When ordered Mg0.5Zn0.5Te (P-4m2) (+1% biaxial strain in the (001) plane) is calculated with PBEsol, the lowest ω_opt(Γ) (< 0 if imaginary) is 55.34 cm-1, the direction-averaged optical dielectric constant is 7.175 and the n_avg (long-wavelength limit, mean over directions) is 2.679.

We ran r2SCAN on Ti4VCN4 (Immm) (-1% biaxial strain in the (001) plane) and found that its N(E) within ~0.2 eV of EF is 0.439 states/eV per atom, its strain energy Es is 3.953 meV atom⁻¹ and its average in-plane stress (tensile positive) is -6.536 GPa.

When TiWO5 (Pmm2) (-0.8% uniaxial strain along [010]) is calculated with PBE, the strain energy Es is 0.647 meV atom⁻¹ and the σ_uniaxial (tensile > 0) is -1.663 GPa.

When orthorhombic RuB2 (-2.4% uniaxial strain along [100], other dimensions held) is calculated with PET-MAD-S 1.6 (machine-learned potential), the lowest ω_opt(Γ) (< 0 if imaginary) is 139.5 cm-1.